Formula & System & Functional & Remark & Thermochemical threshold energy at 0 K [eV] \\
\hline
gas-phase dissociative ionization e⁻ + Fe(CO)4(NMe3) → Fe(CO)4⁺ + NMe3 + 2 e⁻ & - & r2SCAN-D4//ωB97X-D3(BJ) & not checked against measurements; the double hybrid and the other functionals disagree; a ground state's spin is unsure & 9.02 \\
gas-phase dissociative ionization e⁻ + MgCp(NHtBu) → MgCp⁺ + NHtBu + 2 e⁻ & - & ωB97M-V//ωB97X-D3(BJ) & not checked against measurements & 9.83 \\
gas-phase dissociative ionization e⁻ + NbF4(NHtBu) → NbF4⁺ + NHtBu + 2 e⁻ & - & B2GP-PLYP-D3(BJ)//ωB97X-D3(BJ) & not checked against measurements & 11.64 \\
gas-phase ion-pair formation e⁻ + Te(NH2)(NEt2) → Te(NEt2)⁺ + NH2⁻ + e⁻ & - & B2GP-PLYP-D3(BJ)//ωB97X-D3(BJ) & not checked against measurements; a ground state's spin is unsure & 8.70 \\
the gas-phase dissociative ionization e⁻ + Y(NH2)(OiPr)2 → Y(NH2)(OiPr) + OiPr⁺ (rearranged) + 2 e⁻ & - & B2GP-PLYP-D3(BJ)//ωB97X-D3(BJ) & not checked against measurements & 10.52 \\
the gas-phase dissociative electron attachment e⁻ + MgH(NiPr2) → Mg(NiPr2)⁻ + H & - & r2SCAN-D4//ωB97X-D3(BJ) & not checked against measurements & 2.01 \\
gas-phase dissociative ionization e⁻ + Cu(nacnac)(CNMe) → Cu(nacnac) + CNMe⁺ + 2 e⁻ & CNMe: methyl isocyanide, nacnac: N,N'-dimethyl-2,4-pentanediiminato & r2SCAN-D4//ωB97X-D3(BJ) & not checked against measurements & 12.91 \\
gas-phase ion-pair formation e⁻ + InCp3 → InCp2⁺ (rearranged) + Cp⁻ + e⁻ & - & PBE0-D3(BJ)//ωB97X-D3(BJ) & not checked against measurements & 6.51 \\
gas-phase dissociative ionization e⁻ + BMe2(Me-amd) → BMe2⁺ + Me-amd + 2 e⁻ & Me-amd: N,N'-dimethylacetamidinato & PBE0-D3(BJ)//ωB97X-D3(BJ) & not checked against measurements & 11.10 \\
the gas-phase dissociative electron attachment e⁻ + La(SiMe3)Cl2 → LaCl2 + SiMe3⁻ & - & ωB97M-V//ωB97X-D3(BJ) & not checked against measurements & 1.54 \\
the gas-phase ion-pair formation e⁻ + PCl2(hmds) → PCl(hmds)⁺ + Cl⁻ + e⁻ & hmds: bis(trimethylsilyl)amido & PBE0-D3(BJ)//ωB97X-D3(BJ) & not checked against measurements & 6.29 \\
gas-phase dissociative electron attachment e⁻ + GeMe3(SMe) → GeMe2(SMe) + CH3⁻ & - & CCSD(T)//ωB97X-D3(BJ) & not checked against measurements & 3.31 \\
gas-phase dissociative electron attachment e⁻ + TeCl(NHtBu) → Te(NHtBu)⁻ + Cl & - & PBE0-D3(BJ)//ωB97X-D3(BJ) & not checked against measurements & 1.28 \\
gas-phase dissociative electron attachment e⁻ + AsMe2(OSiMe3) → AsMe(OSiMe3)⁻ + CH3 & - & CCSD(T)//ωB97X-D3(BJ) & not checked against measurements & 1.77 \\
gas-phase dissociative ionization e⁻ + Sc(vinyl)3 → Sc(vinyl)2 + C2H3⁺ + 2 e⁻ & - & B2GP-PLYP-D3(BJ)//ωB97X-D3(BJ) & not checked against measurements & 12.27 \\
gas-phase dissociative ionization e⁻ + NiH(dmamp) → NiH + dmamp⁺ (rearranged) + 2 e⁻ & dmamp: 1-dimethylamino-2-methyl-2-propoxo & r2SCAN-D4//ωB97X-D3(BJ) & not checked against measurements & 8.76 \\